| crystal | symmetry | method | result |
|---|---|---|---|
| cubic spinel GaV2O4 | - | DFT-PBEsol | volume 10.2 Å³ per atom |
| B6PoO12 | R-3 | r²SCAN+rVV10 | formation energy -2.09 eV per atom |